Computed values

crystal & system & theory & remark & net Mo growth per cycle (200 °C) [atoms/nm²] \\
\hline
MoO2Br2/N2H4 thermal ALD process for Mo on Mo(321) & doses: 10 Pa for 2 s then 100 Pa for 10 s, with 5 s purges & a mean-field microkinetic model on r²SCAN+rVV10//rev-vdW-DF2 (worse than guessing on published processes) & this model missed its lab check; every site acts as a step edge in the model; saturation is unsure, as dense layers rebuild the surface; no growth of Mo, with solid MoN favoured; that may be false, as this functional puts deposition too far uphill; not yet steady & 0.0075 \\